| Formula | Symmetry | Method | Bulk modulus K [GPa] | lab value |
|---|---|---|---|---|
| hexagonal GaNbC2 | P6_3mc, #186 | PET-OMat-S (machine-learned potential) | 146 | - |
| hexagonal InN | P6_3/mmc, #194 | r2SCAN meta-GGA | 172 | InN (wurtzite, P63mc): bulk modulus = 125 GPa (X-ray diffraction) |